DFT results

Crystal; System; Functional; Remark; Solution energy (taking up α-cristobalite and giving off monoclinic HfO2) [eV per Si]
free-standing (1̄11) slab of monoclinic (P21/c) Hf₀.₅Zr₀.₅O₂ with 6 cation layers; Hf and Zr in alternate planes, with 2 H2O taken up on each face, doped with 1 Si for Hf per 44 Å² cell, dopants in the outermost cation layer at the face with the higher vacuum level before doping; PBEsol on r2SCAN+rVV10 geometries; "not checked against measurements; includes a lasting rearrangement of the host"; 0.642